Ni_Al at the Σ5 (210)[001] STGB of CsCl-type NiAl, boundary-plane supercell of 0.73 nm² containing one antisite atom; RPBE (remark: not checked against measurements); Rice-Wang change in the work of separation per antisite atom (negative if embrittling) (antisite atom at its most stable site on either fracture surface): 0.17 eV
silicon substituted for molybdenum at the (114)[1-10] symmetrical tilt grain boundary in C11b-structured MoSi2, boundary-plane supercell of 0.81 nm² containing one antisite atom; PBEsol (remark: not checked against measurements; the fracture surfaces are metastable); Rice-Wang change in the work of separation per antisite atom (negative if embrittling) (antisite atom at its most stable site on either fracture surface): -3.49 eV
Si substituting for Co at the coincidence interface of B20 CoSi(001) with Ti-terminated TiN(111), one antisite atom per 1.15 nm², matched at 6:15 surface cells, rotated by 0°, TiN strained by 1.5% and -2.4%; RPBE (remark: the same calculation in r2SCAN missed its lab check; an idealized interface, with no sites tried inside the TiN; the interface was relaxed in a higher electronic state; the conductor would break within itself first); Rice-Wang change in the work of separation per antisite atom (negative if embrittling) (antisite atom on the CoSi fracture surface): -0.48 eV
θ-CuAl2 with Cu substituted on Al sites at the (101)[010] symmetric tilt grain boundary, boundary-plane supercell of 0.92 nm² containing one antisite atom; RPBE (remark: not checked against measurements; a lower structure of the clean boundary exists); Rice-Wang change in the work of separation per antisite atom (negative if embrittling) (antisite atom at its most stable site on either fracture surface): 0.39 eV
Ru_Al at the Σ5 (210)[001] STGB of CsCl-type RuAl, boundary-plane supercell of 1.19 nm² containing one antisite atom; r2SCAN (remark: not checked against measurements; the host has moments that may be an artifact); Rice-Wang change in the work of separation per antisite atom (negative if embrittling) (antisite atom at its most stable site on either fracture surface): 0.53 eV; change in the work of separation per area (antisite atom at its most stable site on either fracture surface): 0.07 J/m²; free-surface segregation energy from a substitutional site in bulk RuAl (negative if bound) (antisite atom at its most stable site on either fracture surface): 0.00 eV
Ni substitution for Si at the (110) TB in MnP-type NiSi, boundary-plane supercell of 0.68 nm² containing one antisite atom; PBEsol (remark: not checked against measurements; the fracture surfaces are metastable); Rice-Wang change in the work of separation per antisite atom (negative if embrittling) (antisite atom at its most stable site on either fracture surface): 0.27 eV